DFT results

Crystal, Space group, Case, Theory, Result
WTa2S2Te4, #156, -, rMGGAC, N(E) within ~0.2 eV of EF 0.762 states/eV per atom
Pb3CdSe2Te2, #166, -0.75% biaxial strain parallel to (11-20), B3PW91, computed minimum direct band gap 1.581 eV